DFT results

We ran HISS on O interstitial (O_i) near the interface, m-HfO2(001) on a-SiO2 (6.3 Å into the monoclinic HfO2 from interface 1, bonded to 3 Hf + 1 O at charge +2, bonded to 3 Hf at charge -2) (remark: one site in one model; a metastable level in HSE06; the same calculation in HSE06 missed its lab check) and found that its transition level above valence band of monoclinic HfO2 (0/-1) is 3.21 eV.